## Bi3RuFe2O9 (space group P-3m1)
DFT (PBEsol) results
theoretical bandgap energy: 0.00 eV

## S (space group P21/c), -2.4% uniaxial deformation along [001]
r²SCAN+D3(BJ) results
theoretical bandgap energy: 2.42 eV
lab value: unstrained S (native sulfur, Fddd): band gap 2.6 eV (approximate)

## Ba2LuRuO6 (space group Fm-3m), started as P-1
HSE12 results
remark: not the ground state
theoretical bandgap energy: 2.66 eV

## AgAuNiBi (space group P3m1)
PBEsol+DMFT results
theoretical bandgap energy: 0.00 eV